Calculated properties

DFT (r2SCAN) predicts that ordered PbS0.25Se0.25Te0.5 (P3m1) has a harmonic mean of the directional hole effective masses of 0.399 m₀.

r2SCAN+rVV10 predicts that the calcium tin bromide CaSn2Br6 (R-3m) has a harmonic mean of the directional hole effective masses of 1.947 m₀.

N12 predicts that ordered In0.4Ga0.6P0.8Sb0.2 (Cm) has a harmonic mean of the directional hole effective masses of 0.163 m₀ and a mixing enthalpy with respect to Cm In5P4Sb and Cm Ga5P4Sb of 6.650 meV/atom.

DFT (PBEsol) predicts that Na2Rb2SSe (P4mm) (remark: doubtful) has a harmonic mean of the directional hole effective masses of 1.485 m₀.

rMS-RPBEl predicts that ordered BaScAgS2Te0.5Se0.5 (Amm2) has a harmonic mean of the directional hole effective masses of 0.568 m₀.

WC gives Sr3Sc2O6 (I4/mmm) a harmonic mean of the directional hole effective masses of 1.256 m₀.

MVS predicts that CsYSeTe (R3m) (remark: doubtful) has a harmonic mean of the directional hole effective masses of 0.541 m₀.

optB88-vdW predicts that In1 S1 Sb3 Te5 (Cm) (remark: doubtful: the gap is so narrow that the bands may be inverted) has a harmonic mean of the directional hole effective masses of 0.259 m₀.